Calculated properties

| formula | system | functional | remark | thermodynamic transition level ε(+2/+1) relative to the valence band maximum of amorphous InGaZnO4 [eV] | thermodynamic transition level ε(+1/0) relative to the valence band maximum of amorphous InGaZnO4 [eV] | thermodynamic transition level ε(0/-1) relative to the valence band maximum of amorphous InGaZnO4 [eV] |
|---|---|---|---|---|---|---|
| O vacancy with added N near the amorphous SiO2/amorphous InGaZnO4 interface (model 2) | 1.3 Å into the amorphous InGaZnO4 from interface 2 | HSE06 | one site in one model; a metastable level; the glass itself may hold the carrier; includes a wider rearrangement of the stack; this method missed its lab check | 2.29 | 2.28 | 1.78 |